Computed values

bare (110) facet of GaP, etch step COF2(g) → COF (on 1 P) + F (on 1 Ga) (COF2 breaking its C-F bond), cell area 1.25 nm²; r²SCAN+rVV10 (remark: not checked against measurements; the path starts from an adduct; the saddle covers only a later part of the step; the saddle covers only part of the step); reverse barrier: 0.59 eV
near-interface oxygen vacancy in a-La2O3/a-SiO2, 1.8 Å into the amorphous La2O3 from interface 1, total charge 0, reaction: the O vacancy + H2 → 2 H on its cations; r²SCAN+rVV10 (remark: one path at one site in one model; the top is that of the reactants' approach, before the bond breaks; the products have a lower arrangement; a lower spin state wasn't relaxed; not checked against measurements); reverse barrier: 2.40 eV